DFT results

Ti₂Cu [I4/mmm, #139] by r2SCAN meta-GGA => rms displacement along one axis at 0 K (Ti) 0.042 Å, rms displacement along one axis at 0 K (Cu) 0.049 Å
Cu₂InGaTe₄ [I4̄, #82] by r2SCAN and r2SCAN+rVV10 => highest polar longitudinal frequency 207 cm-1
Cs₂Hg₃Sn₂S₈ [P1̄, #2], hole carriers by HSE06 with spin–orbit coupling => Seebeck coefficient at 600 K (doping 1e+18 per cm³) 678 μV/K, Seebeck coefficient at 600 K (doping 1e+19 per cm³) 480 μV/K, Seebeck coefficient at 600 K (doping 1e+20 per cm³) 286 μV/K, Seebeck coefficient at 600 K (doping 1e+21 per cm³) 117 μV/K
NbO₂ [P2₁/c, #14], hole carriers by HSE06 with spin–orbit coupling => Seebeck coefficient at 300 K (doping 1e+18 per cm³) 635 μV/K, Seebeck coefficient at 300 K (doping 1e+19 per cm³) 437 μV/K, Seebeck coefficient at 300 K (doping 1e+20 per cm³) 246 μV/K, Seebeck coefficient at 300 K (doping 1e+21 per cm³) 96 μV/K